Simulation summary

Pu2BiK3O9 (Cm); r2SCAN meta-GGA; electron effective mass along b: 5.0 mₑ; electron effective mass along the a axis: 15 mₑ
Cs2Se5 (C2/m); r²SCAN+rVV10; CB effective mass m_e* at 8° from the a* direction: 0.32 mₑ; effective electron mass at 8° to the c direction: 0.49 mₑ; electron effective mass along b: 1.6 mₑ
Bi2Mg2Ba (I4/mmm); r²SCAN+rVV10; m_e* in the ab plane: 0.27 mₑ; conduction-band effective mass along c: 1.0 mₑ
K7O2I2Cl (I4/mmm); r²SCAN+rVV10; m_e* in the ab plane: 0.40 mₑ; conduction-band effective mass along c: 0.44 mₑ
AlMnLa3Se7 (P63); r²SCAN+rVV10; m_e* in the ab plane: 15 mₑ; conduction-band effective mass along c: 2.3 mₑ
PaRbOBr4 (C2/m); r²SCAN+rVV10; electron effective mass along b: 12 mₑ
VFeCs2S4 (Fddd); r²SCAN+rVV10; electron effective mass along the a axis: 0.65 mₑ
Rb2PaP2O8 (P-3); r2SCAN meta-GGA; m_e* in the ab plane: 5.6 mₑ
TaCoSr3O7 (Aea2); r²SCAN+U; electron effective mass along the a axis: 0.38 mₑ; electron effective mass along b: 0.39 mₑ
CePb2RbCl8 (P2/m); r²SCAN+U; conduction-band effective mass at 2° from [101]: 11 mₑ; conduction-band effective mass at 3° from [10−1]: 47 mₑ
GaC4N2H4Cl3 (C2/c); r²SCAN+rVV10; electron effective mass along b: 2.7 mₑ; effective mass of electrons at an angle of 5° to the crystallographic a axis: 4.0 mₑ
germanium disulphide (I-42d); r2SCAN meta-GGA; m_e* in the ab plane: 1.4 mₑ; conduction-band effective mass along c: 0.78 mₑ
Fr3Hg2Cl2F5 (I4/mmm); r²SCAN+rVV10; m_e* in the ab plane: 0.51 mₑ; conduction-band effective mass along c: 0.37 mₑ
C20H12FeN8Pd (P-1); r²SCAN+rVV10; electron effective mass at 6° from the b axis: 14 mₑ; effective electron mass at 19° to the c direction: 46 mₑ
ZrTlFr2OF5 (I4mm); r2SCAN meta-GGA; m_e* in the ab plane: 0.83 mₑ; conduction-band effective mass along c: 0.84 mₑ
PuLuO4 (P4/mmm); r2SCAN meta-GGA; m_e* in the ab plane: 1.6 mₑ; conduction-band effective mass along c: 2.3 mₑ
MnP2O7 (P-1); r²SCAN+U; effective electron mass at 10° to the c direction: 3.0 mₑ; effective mass of electrons at an angle of 26° to the crystallographic a axis: 12 mₑ; conduction-band effective mass at 24° from [1−10]: 14 mₑ
Ca3V2O8 (C2/m); r2SCAN meta-GGA; CB effective mass m_e* at 9° from the a* direction: 2.0 mₑ; effective electron mass at 9° to the c direction: 2.7 mₑ; electron effective mass along b: 3.0 mₑ
CuRb3Se2 (R-3c); r²SCAN+rVV10; m_e* in the ab plane: 0.44 mₑ; conduction-band effective mass along c: 0.31 mₑ
C4H6AgN3 (Pna21); r²SCAN+rVV10; conduction-band effective mass along c: 0.79 mₑ; electron effective mass along b: 0.93 mₑ; electron effective mass along the a axis: 8.8 mₑ
NaTlHgS2 (C2/m); r²SCAN+rVV10; electron effective mass along b: 0.20 mₑ; conduction-band effective mass along the bc-plane normal: 0.36 mₑ; conduction-band effective mass along c: 1.2 mₑ
PdCs2Br2Cl2 (Cmmm); r²SCAN+rVV10; electron effective mass along the a axis: 0.70 mₑ; electron effective mass along b: 0.95 mₑ; conduction-band effective mass along c: 39 mₑ
GaK4Br7 (C2); r²SCAN+rVV10; effective mass of electrons at an angle of 3° to the crystallographic a axis: 0.84 mₑ; electron effective mass in a direction tilted 3 degrees from the perpendicular to the ab plane: 1.5 mₑ; electron effective mass along b: 1.8 mₑ
Sr3AsP (C2/c); r²SCAN+rVV10; electron effective mass along b: 0.27 mₑ; CB effective mass m_e* at 7° from the a* direction: 0.28 mₑ; effective electron mass at 7° to the c direction: 0.29 mₑ